Calculated properties

Q: What does MS1 give for Au substituting for Pd (10-fold site) in Ti3Co2Pd2As4 (space group Pm) (1 in 6) (remark: doubtful: it includes the strain energy of another functional's geometry)?
A: The substitution energy E_sub is 0.87 eV.

Q: What does r2SCAN give for a Cd(Al) center in AlAg4Mg3 (space group R-3m) (substituted fraction x = 1/4)?
A: The substitution energy E_sub is 0.05 eV.

Task: estimate the HSE06 result for a Li(Ag) center in wurtz-stannite SnCdAg2S4 (substituted fraction x = 1/8).
Answer: substitution energy E_sub -2.05 eV

Task: estimate the PBEsol result for a Sn(In) center (site 1 of 2) in Al4In2N3P3 (space group P1) (substituted fraction x = 1/4).
Answer: substitution energy E_sub 0.40 eV

Task: estimate the MS-PBEl result for a Ge(Al) center (8-fold site) in Al9Ag2Ca3 (space group C2/m) (substituted fraction x = 1/18) (remark: doubtful: it includes the strain energy of another functional's geometry).
Answer: substitution energy E_sub 0.13 eV

Task: estimate the HSE06 result for a Sb(Ge) center (6-fold site) in CoEuGe3 (space group I4mm) (substituted fraction x = 1/15) (remark: doubtful: it includes the strain energy of another functional's geometry).
Answer: substitution energy E_sub -0.02 eV

Task: estimate the PBEsol result for a Pb(Si) center in Pd4SiP (space group Fddd) (substituted fraction x = 1/4).
Answer: substitution energy E_sub 2.00 eV

Q: What does PBEsol give for Mn substituting for Sn in rock-salt SnSe (space group Fm-3m) (1 in 16) (remark: doubtful)?
A: The substitution energy E_sub is 0.78 eV.

Q: What does TPSS give for an Ir(Ge) center in cristobalite-type germanium dioxide (space group P41212) (substituted fraction x = 1/8) (remark: doubtful: it includes the strain energy of another functional's geometry)?
A: The substitution energy E_sub is 5.24 eV.

Task: estimate the SevenNet-l3i5 (machine-learned potential) result for Cu substituting for Ni (6-fold site) in Sr2CaNi7B2 (space group C2/m) (1 in 21).
Answer: substitution energy E_sub 0.00 eV

Task: estimate the HSE06 result for a Sr(Ba) center (site 3 of 3) in Nb2Ba4O9 (space group P63/m) (substituted fraction x = 1/8).
Answer: substitution energy E_sub -0.12 eV

Q: What does r2SCAN give for S substituting for O (site 4 of 4) in Ba3Sn2O7 (space group Cmmm) (1 in 14)?
A: The substitution energy E_sub is 1.22 eV.

Task: estimate the r²SCAN+SOC result for a Cl(S) center in SnPb4SSe4 (space group R3m) (substituted fraction x = 1/4) (remark: doubtful: it includes the strain energy of another functional's geometry).
Answer: substitution energy E_sub -0.54 eV

Task: estimate the PBEsol result for an Ag(Cd) center in chalcopyrite cadmium tin phosphide (substituted fraction x = 1/8).
Answer: substitution energy E_sub 1.00 eV

Task: estimate the PBEsol result for a Ge(In) center in ordered Sc0.6In0.2Ga0.2N (space group R3m) (substituted fraction x = 1/4) (remark: doubtful).
Answer: substitution energy E_sub 0.04 eV

Q: What does r2SCAN give for Ni substituting for Mn (site 2 of 3) in Mn4CrO8 (space group C2/m) (1 in 8) (remark: not the ground state)?
A: The substitution energy E_sub is 1.94 eV.

Task: estimate the PET-MAD-S 1.6 (machine-learned potential) result for an As(N) center in Ti4N (space group Cmmm) (substituted fraction x = 1/6).
Answer: substitution energy E_sub 4.36 eV

Q: What does PET-MAD-S 1.6 (machine-learned potential) give for a Pb(Sc) center in CuScCaS3 (space group Cmcm) (substituted fraction x = 1/6)?
A: The substitution energy E_sub is 4.94 eV.

Q: What does vdW-DF-cx give for a Pd(Cu) center in CuRhIrSi (space group F-43m) (substituted fraction x = 1/8) (remark: doubtful: it includes the strain energy of another functional's geometry)?
A: The substitution energy E_sub is 0.98 eV.

Task: estimate the HSE06 result for a Si(P) center in MgNa3HP2O8 (space group P-1) (substituted fraction x = 1/6).
Answer: substitution energy E_sub 2.02 eV

Task: estimate the r2SCAN result for a Mo(V) center in WV2B6 (space group P6/mmm) (substituted fraction x = 1/6).
Answer: substitution energy E_sub 1.63 eV

Task: estimate the PET-OMat-S (machine-learned potential) result for a Zr(Hf) center (6-fold site) in Ga2IrHf5 (space group Fmmm) (substituted fraction x = 1/20).
Answer: substitution energy E_sub -0.08 eV

Task: estimate the PBEsol result for a Si(Al) center in ordered Sc2CuGa0.5Al0.5 (space group R-3m) (substituted fraction x = 1/4).
Answer: substitution energy E_sub -0.85 eV

Task: estimate the PBEsol result for a Fe(Co) center in Sn4CoSc (space group Fmmm) (substituted fraction x = 1/4).
Answer: substitution energy E_sub 0.33 eV